Calculated properties

Calculations on the 1st TS of Cd-Se scission in CdSe wet etching (etchant HCl, water solvent, cluster model Cd(OH)(H2O)2-SeH) (3 further explicit waters, etchant at 1 mol/L, its parts already together, a path on which the metal first binds the new group; at this point: Cd-Cl forms and Cd-O breaks) with B3LYP-D4/C-PCM yield a Cd-Se distance (bond to the leaving group) of 2.592 Å, a magnitude of the imaginary frequency of 55 cm-1, a Cd-Cl distance (forming bond) of 2.935 Å and an angle between the forming bond and the bond to the leaving group of 94 degrees.